Computed values

Task: estimate the r2SCAN result for a neutral Ni vacancy (site 1 of 5) in TaNi14Ga (space group P4/mmm) (32-atom cell, from the pure elements).
Answer: energy of formation 1.5 eV

Task: estimate the HSE06 result for the (010) surface of La5FeAg2 (space group Pbam) (18.3 Å film) (remark: doubtful: it includes the strain energy of another functional's geometry).
Answer: surface energy per unit area 0.6 J m-2

Task: estimate the r2SCAN+rVV10 result for the neutral point defect V(Sr) in monoclinic SrCuCrS3 (space group P2_1/m) (24-atom cell, from the pure elements).
Answer: energy of formation 5.3 eV

Task: estimate the r2SCAN result for the point defect Al(Zn) (site 2 of 3) in monoclinic CdZn3S2Se2 (space group Pm) (1 in 12).
Answer: computed largest eigenvalue gap in the neighborhood of the Fermi level 1.890 eV and computed ε(lowest unoccupied) − ε(highest occupied) 0.000 eV